Computed values

When SrCuGe3 (I4mm, no. 107) is calculated with SevenNet-0 (machine-learned potential), the lowest optical-branch frequency at the BZ center (negative for an imaginary mode) is 58.82 cm^-1.

We ran rVV10 on beta-gallium selenide (under uniaxial strain of +1.5% in the [1-100] direction, other dimensions fixed) and found that its lowest optical-branch frequency at the BZ center (negative for an imaginary mode) is 16.67 cm^-1.

When NiAs-type barium oxide (P63/mmc, no. 194) (under biaxial strain of +2% in the (10-10) plane, other dimensions fixed) is calculated with r2SCAN, the lowest optical-branch frequency at the BZ center (negative for an imaginary mode) is 71.55 cm^-1.

We ran HSE03 on Ni3Si (Pm-3m) and found that its lowest optical-branch frequency at the BZ center (negative for an imaginary mode) is 205.8 cm^-1.

When AlInGa2N2As2 (Pm) (+4.5% biaxial strain in the (001) plane) is calculated with r2SCAN, the lowest optical-branch frequency at the BZ center (negative for an imaginary mode) is 85.20 cm^-1.

We ran EAM (force field) on Pt2Co3 (R-3m, no. 166) (in the Pt2Cu3 lattice) and found that its lowest optical-branch frequency at the BZ center (negative for an imaginary mode) is 47.54 cm^-1.

We ran PBEsol on V2PdN (R3m, no. 160) and found that its lowest optical-branch frequency at the BZ center (negative for an imaginary mode) is 115.5 cm^-1, its phonon resistivity ρ_ph perpendicular to c at T = 300 K is 19.16 μΩ·cm, its c-axis resistivity due to electron-phonon scattering at 300 K is 34.05 μΩ·cm, its electron-phonon interaction constant lambda is 0.330 and its conduction-electron mean free path at 300 K is 5.449 nm.

When LiLuS2 (R-3m, no. 166) is calculated with PET-OMat-S (machine-learned potential), the lowest optical-branch frequency at the BZ center (negative for an imaginary mode) is 138.7 cm^-1.

When SnPb3F4Br4 (Cm, no. 8) (under uniaxial strain of +1.6% in the [010] direction, other dimensions fixed) is calculated with rVV10, the lowest optical-branch frequency at the BZ center (negative for an imaginary mode) is 33.48 cm^-1.

When Ga5AlSb5As (P3m1, no. 156) is calculated with PET-MAD-S 1.6 (machine-learned potential), the lowest optical-branch frequency at the BZ center (negative for an imaginary mode) is 30.84 cm^-1, the directionally averaged lattice thermal conductivity κ_L at 300 K is 24.49 W/(m·K), the phonon thermal conductivity perpendicular to the c-axis at 300 K is 28.20 W/(m·K), the c-axis phonon thermal conductivity κ_ph at T = 300 K is 17.07 W/(m·K) and the lattice thermal conductivity (κ_xx + κ_yy + κ_zz)/3 at 300 K with one isotope per element is 24.89 W/(m·K).

When SrCu2O3 (Pmmn) (-1.5% uniaxial strain along [001]) is calculated with PBEsol, the lowest optical-branch frequency at the BZ center (negative for an imaginary mode) is 33.92 cm^-1.

When stannite-type Cu2ZnSiTe4 (under biaxial strain of +2.4% in the (100) plane, other dimensions fixed) is calculated with PET-OMat-S+D3(BJ) (machine-learned potential), the lowest optical-branch frequency at the BZ center (negative for an imaginary mode) is 51.10 cm^-1.

We ran PBEsol on β-SrGeP2O8 and found that its lowest optical-branch frequency at the BZ center (negative for an imaginary mode) is 43.14 cm^-1.

When ordered MgSnP1.5As0.5 (C2, no. 5) ((001) biaxial strain, ε = +1.5%) is calculated with HISS, the lowest optical-branch frequency at the BZ center (negative for an imaginary mode) is 90.82 cm^-1.

When unstrained MgSe (rock salt, Fm-3m) is measured, the refractive index is 2.44 (at 589 nm). When unstrained MgSe (rock-salt, Fm-3m) is measured, the electronic permittivity is 5.95. When magnesium selenide (R3m, no. 160) (+1% [1-100] uniaxial strain) is calculated with r2SCAN, the lowest optical-branch frequency at the BZ center (negative for an imaginary mode) is 52.58 cm^-1, the direction-averaged optical dielectric constant is 4.238 and the direction-averaged n(0) is 2.059.

When Zr4CN (Cmmm, no. 65) ((010) biaxial strain, ε = +1%) is calculated with HSE06, the lowest optical-branch frequency at the BZ center (negative for an imaginary mode) is 77.87 cm^-1.

We ran HSE12s on LiCrSe2 (R3m, no. 160) and found that its lowest optical-branch frequency at the BZ center (negative for an imaginary mode) is 130.2 cm^-1.

When Ga4NP2As (Pm, no. 6) is calculated with PET-MAD-S 1.6 (machine-learned potential), the lowest optical-branch frequency at the BZ center (negative for an imaginary mode) is 75.74 cm^-1.

When VPd (Pmma, no. 51) (-0.75% [100] uniaxial strain) is calculated with PBEsol, the lowest optical-branch frequency at the BZ center (negative for an imaginary mode) is 87.57 cm^-1.

We ran r2SCAN on YTi2Mn3 (P4/mmm, no. 123) (in the YTi2Ru3 lattice) (remark: doubtful) and found that its lowest optical-branch frequency at the BZ center (negative for an imaginary mode) is 78.85 cm^-1.

When RbMgTlF4 (I4mm, no. 107) ((001) biaxial strain, ε = -1.2%) is calculated with PBEsol, the lowest optical-branch frequency at the BZ center (negative for an imaginary mode) is 52.38 cm^-1, the direction-averaged optical dielectric constant is 2.811, the direction-averaged n(0) is 1.677 and the birefringence (n_e − n_o) is -0.066.

We ran r2SCAN on AlV3O6 (R3, no. 146) (remark: not the ground state) and found that its lowest optical-branch frequency at the BZ center (negative for an imaginary mode) is -71.03 cm^-1.

When CoNi3 (R-3m, no. 166) is calculated with r2SCAN, the lowest optical-branch frequency at the BZ center (negative for an imaginary mode) is 106.2 cm^-1.

In the lab, SnO2 (P42/mnm) shows a thermal conductivity of 0.295 W/(cm K) (ceramic, 314.6 K, 98 wt% SnO2, bulk density 6.62 g/cm3). When alpha-PbO2-type tin dioxide (Pbcn, no. 60) is calculated with PBEsol, the lowest optical-branch frequency at the BZ center (negative for an imaginary mode) is 135.7 cm^-1, the directionally averaged lattice thermal conductivity κ_L at 300 K is 22.83 W/(m·K) and the lattice thermal conductivity (κ_xx + κ_yy + κ_zz)/3 at 300 K with one isotope per element is 23.57 W/(m·K).

We ran PET-OMAD-S (machine-learned potential) on HfNiP (P-6m2) and found that its lowest optical-branch frequency at the BZ center (negative for an imaginary mode) is 123.3 cm^-1.

We ran HSE06 on La4N2Se3 (C2/c, no. 15) and found that its lowest optical-branch frequency at the BZ center (negative for an imaginary mode) is 68.37 cm^-1.

When YPdP (P63/mmc) (+3% biaxial strain in the (0001) plane) is calculated with PBEsol, the lowest optical-branch frequency at the BZ center (negative for an imaginary mode) is -52.03 cm^-1.

When Ru3CN2 (Amm2, no. 38) (in the Ta3CN2 lattice) is calculated with PBEsol, the lowest optical-branch frequency at the BZ center (negative for an imaginary mode) is -182.8 cm^-1.

We ran r2SCAN on K4IClBr2 (I-4) and found that its lowest optical-branch frequency at the BZ center (negative for an imaginary mode) is 31.53 cm^-1, its direction-averaged optical dielectric constant is 2.023, its direction-averaged n(0) is 1.422 and its birefringence (n_e − n_o) is -0.002.

When La2AlSi (Pmc21, no. 26) is calculated with MACE-MPA-0 (machine-learned potential), the lowest optical-branch frequency at the BZ center (negative for an imaginary mode) is 64.26 cm^-1.

We ran rVV10 on Ca2AsPS6 (R3) (+0.5% biaxial strain in the (0001) plane) and found that its lowest optical-branch frequency at the BZ center (negative for an imaginary mode) is 42.33 cm^-1.

When SrHfIrAl (F-43m, no. 216) is calculated with PET-MAD-S 1.6 (machine-learned potential), the lowest optical-branch frequency at the BZ center (negative for an imaginary mode) is 113.3 cm^-1.